Computed values

| formula | space group | case | functional | result | observed |
|---|---|---|---|---|---|
| BiTlKF$_{6}$ | P31c | - | G0W0@HSE06 | min. E$_{g}$^dir (G0W0, HSE06 start) 6.12 eV; smallest vertical gap relative to the band gap E$_{g}$, both from HSE06-based G₀W₀ 0.10 eV | - |
| TcCo2Zn | I4/mmm | - | DFT (PBEsol) | E$_{f}$ 0.08 eV atom⁻¹ | - |
| BiSeO$_{2}$ | P4/nmm | - | r2SCAN+rVV10 | E$_{f}$ -0.85 eV atom⁻¹ | - |
| diboron trioxide (B$_{2}$O$_{3}$) | P1 | - | HSE06 hybrid DFT | calculated band gap 8.33 eV | B2O3 (α, hexagonal, P3121): band gap = 9.0 eV |
| Cr$_{5}$Mg$_{2}$C$_{3}$ | Pm | - | r2SCAN meta-GGA | E$_{f}$ 0.05 eV atom⁻¹ | - |
| CrCoAl2 | P4/mmm | double counting: fixed, bands: pbesol, kelvin: 600 | PBEsol+DMFT at 600 K with a fixed double counting, paramagnetic | paramagnetic DMFT band gap 0.0 eV; largest long-time local moment (z component, paramagnetic DMFT) 2.41 Bohr magnetons; largest equal-time local moment along one axis in DMFT 2.96 Bohr magnetons | - |
| Si2Se3 | P-1 | - | r2SCAN+rVV10 | density 3.65 g/cm^3; decomposition energy ΔE$_{d}$ (compound minus competing phases) 0 meV/atom; cohesive energy 4.00 eV atom⁻¹ | - |
| monocalcium ferrite (CaFe$_{2}$O$_{4}$) | R$\bar{3}$m | (10$\bar{1}$1) face | r2SCAN meta-GGA | surface energy γ 0.68 J/m² | - |